IrPdSi (No. 62) was studied in r2SCAN, where its σ_abs/V for a small spherical nanoparticle in water at λ = 400–700 nm equals 16 μm²/μm³ and its σ_abs/V for a small spherical nanoparticle in water at λ = 700–1350 nm equals 5.4 μm²/μm³.

Within r2SCAN+rVV10, Sc2Po3 (C2/m) is found to have a density of states at the Fermi energy including spin-orbit interaction of 0.17 per eV per atom.

Li7N2H (No. 166) was studied in r2SCAN shifted to the HSE06 gap, where its refractive index in the long-wavelength limit equals 2.10, its optical dielectric constant equals 4.40, its refractive index at 589 nm equals 2.32, its static electronic birefringence equals 0.082, its birefringence at 589 nm equals 0.027 and its energy at which direct absorption first reaches 1 per micrometre equals 2.44 eV.

Within r2SCAN, HfNi12Al3 (No. 123) is found to have a principal component of the electric field gradient at the hafnium site of 1.56 ×10²¹ V/m², an asymmetry parameter η of the Hf EFG tensor of 0.00, a magnitude of the Hf quadrupole coupling constant of 127 MHz and a frequency of the uppermost Hf NQR line of 27.3 MHz.